First-principles data

According to DFT-r2SCAN, S on O's site in wurtzite BeO (P63mc) (neutral) has an on-site force constant of S (softest direction) of 26.3 eV/Å², an on-site force constant of S (intermediate direction) of 26.3 eV/Å² and an on-site force constant of S (stiffest direction) of 26.4 eV/Å².
According to DFT-r2SCAN, S_{O} in alpha-Al₂O₃ (neutral) has an on-site force constant of S (softest direction) of 13.1 eV/Å², an on-site force constant of S (intermediate direction) of 30.1 eV/Å² and an on-site force constant of S (stiffest direction) of 41.0 eV/Å².